Calculated properties

formation of TiCl3* and HCl* from TiCl4* and H* on Al-terminated γ-TiAl(110) was studied in harmonic transition-state theory on r2SCAN+rVV10//rev-vdW-DF2 (remark: the same calculation in rev-vdW-DF2 missed its lab check on barriers; the energy of spin polarization is rev-vdW-DF2's; the slab's lower magnetic state isn't used), where its log10(kf/s⁻¹) at 200 °C, per site at unit coverages equals -11.2, its log10(kf/s⁻¹) at 300 °C, per site at unit coverages equals -6.7, its log10(kf/s⁻¹) at 400 °C, per site at unit coverages equals -3.5 and its 300 °C reverse rate constant per site at unit coverages, log10(k/s⁻¹) equals 11.1.
Within harmonic transition-state theory on optB88-vdW//rev-vdW-DF2, dissociation of adsorbed Si2H6 into 2 adsorbed SiH3 on Mo(110) at a Si precoverage of 10.7 nm⁻² (1.12 nm² cell) (remark: the same calculation in rev-vdW-DF2 missed its lab check on clean surfaces' barriers) is found to have a log10 kf(200 °C) in s⁻¹ of 3.5, a log10 kf(300 °C) in s⁻¹ of 5.0, a log10 kf(400 °C) in s⁻¹ of 5.9, a 300 °C reverse rate constant per site at unit coverages, log10(k/s⁻¹) of -5.0 and a log10 of the reaction probability per incident gas molecule at 300 °C of -6.4.
SiCHCH2* → CH2CH* + Si* on the Al-terminated θ-CuAl2(001) surface was studied in harmonic transition-state theory on rev-vdW-DF2 (remark: this method missed its lab check on barriers; the surface itself rearranges), where its log10 kf(200 °C) in s⁻¹ equals 7.4, its log10 kf(300 °C) in s⁻¹ equals 8.4, its log10 kf(400 °C) in s⁻¹ equals 9.2 and its 300 °C reverse rate constant per site at unit coverages, log10(k/s⁻¹) equals 0.8.
Within harmonic transition-state theory on RPBE//rev-vdW-DF2, the dissociation of adsorbed RuH2(PF3)2 into adsorbed RuH2(PF3) and adsorbed PF3 on the Ru/Si-terminated (110) surface of CsCl-type RuSi (remark: the barrier may be too low, as DFT didn't follow the whole path) is found to have a log10 kf(200 °C) in s⁻¹ of 0.8, a log10 kf(300 °C) in s⁻¹ of 2.8, a log10 kf(400 °C) in s⁻¹ of 4.2 and a 300 °C reverse rate constant per site at unit coverages, log10(k/s⁻¹) of 3.2.
Within harmonic transition-state theory on RPBE//rev-vdW-DF2, dissociation of adsorbed CH3CH2CH3 into CH3CH2CH2* and H* on Al-terminated Al3Ta(110) (remark: the reactant is unbound in this method, so this means little) is found to have a log10 kf(200 °C) in s⁻¹ of -6.4, a log10 kf(300 °C) in s⁻¹ of -3.3 and a log10 kf(400 °C) in s⁻¹ of -1.1.
*RhCl(CO)2 → *Rh(CO)2 + *Cl on Rh(111) predosed with oxygen to 6.0 atoms nm⁻² (1.01 nm² cell) was studied in harmonic transition-state theory on optB88-vdW//rev-vdW-DF2 (remark: the same calculation in rev-vdW-DF2 missed its lab check on clean surfaces' barriers; the barrier may be too high, as the path starts above the reactants' lowest state; the layer rearranges into a higher form than its reference, and a lower one may exist; may be too fast, as any rise to the separated fragments isn't counted), where its log10 kf(200 °C) in s⁻¹ equals 5.4, its log10 kf(300 °C) in s⁻¹ equals 6.7, its log10 kf(400 °C) in s⁻¹ equals 7.7 and its decadic logarithm of the reactive sticking coefficient at 300 °C in the absence of blocking by the layer equals 0.0.
Within harmonic transition-state theory on RPBE//rev-vdW-DF2, scission of HN(CH3)2* into CH3NHCH2* and H* on Si-terminated MnP-type RhSi(011) (cell axes ordered b < a < c) is found to have a log10 kf(200 °C) in s⁻¹ of -2.9, a log10 kf(300 °C) in s⁻¹ of -0.3, a log10 kf(400 °C) in s⁻¹ of 1.6, a 300 °C reverse rate constant per site at unit coverages, log10(k/s⁻¹) of 5.5 and a log10 of the reaction probability per incident gas molecule at 300 °C of -10.9.
the SiCl3N(CH3)2* → N(CH3)2* + SiCl3* step on the Si-terminated IrSi(011) surface, indexed with b < a < c was studied in harmonic transition-state theory on r2SCAN+rVV10//rev-vdW-DF2 (remark: the same calculation in rev-vdW-DF2 missed its lab check on barriers; only an estimate, as no saddle converged; further bonds break past the saddle), where its log10 kf(200 °C) in s⁻¹ equals 8.1, its log10 kf(300 °C) in s⁻¹ equals 8.9, its log10 kf(400 °C) in s⁻¹ equals 9.4, its 300 °C reverse rate constant per site at unit coverages, log10(k/s⁻¹) equals -2.6 and its log10 of the reaction probability per incident gas molecule at 300 °C equals 0.0.
Within harmonic transition-state theory on optB88-vdW//rev-vdW-DF2, the reaction Al(N(CH3)2)* + H* → Al* + HN(CH3)2* on Al/Ni-terminated NiAl(110) (remark: the same calculation in rev-vdW-DF2 missed its lab check on barriers; the saddle is only one stage's, and another may be higher; DFT didn't follow the whole path) is found to have a log10(kf/s⁻¹) at 200 °C, per site at unit coverages of -1.6, a log10(kf/s⁻¹) at 300 °C, per site at unit coverages of 0.8, a log10(kf/s⁻¹) at 400 °C, per site at unit coverages of 2.6 and a 300 °C reverse rate constant per site at unit coverages, log10(k/s⁻¹) of 8.1.
the H-transfer step from adsorbed CH3CH(CH2)OH to the Ru(0001) surface, CH3CH(CH2)OH* → CH3C(CH2)OH* + H* was studied in harmonic transition-state theory on optB88-vdW//rev-vdW-DF2 (remark: the same calculation in rev-vdW-DF2 missed its lab check on barriers), where its log10 kf(200 °C) in s⁻¹ equals 8.5, its log10 kf(300 °C) in s⁻¹ equals 9.3, its log10 kf(400 °C) in s⁻¹ equals 9.8 and its 300 °C reverse rate constant per site at unit coverages, log10(k/s⁻¹) equals 5.5.
Within harmonic transition-state theory on RPBE//rev-vdW-DF2, the H-transfer step from adsorbed CH3CH2CH2C to the Ir(211) surface, CH3CH2CH2C* → CH3CH2CHC* + H* is found to have a log10 kf(200 °C) in s⁻¹ of 8.3, a log10 kf(300 °C) in s⁻¹ of 9.1, a log10 kf(400 °C) in s⁻¹ of 9.7 and a 300 °C reverse rate constant per site at unit coverages, log10(k/s⁻¹) of 6.4.
Within harmonic transition-state theory on optB88-vdW//rev-vdW-DF2, the SiClF2(a) → SiF2(a) + Cl(a) step on the C49-TiSi2(021) slab terminated by Si (bulk cell with a < c < b) (remark: the same calculation in rev-vdW-DF2 missed its lab check on barriers; no saddle was found on the path) is found to have a log10 kf(200 °C) in s⁻¹ of 9.1, a log10 kf(300 °C) in s⁻¹ of 9.8, a log10 kf(400 °C) in s⁻¹ of 10.4 and a 300 °C reverse rate constant per site at unit coverages, log10(k/s⁻¹) of 7.0.